DFT results

Q: What does DFT-r2SCAN give for La2Zn in Pnma?
A: The Im ε_inter at ħω = 0.5 eV is 93, the Im ε_inter at ħω = 0.75 eV is 75, the Im ε_inter at ħω = 1 eV is 51, the Im ε_inter at ħω = 1.25 eV is 43, the Im ε_inter at ħω = 1.5 eV is 36 and the Im ε_inter at ħω = 2 eV is 26.

Q: What does DFT-r2SCAN give for HfZr2Pd4As4 in Pm?
A: The worst-axis resistivity scaling figure of merit ρ_0 × λ is 272 ×10⁻¹⁶ Ω m².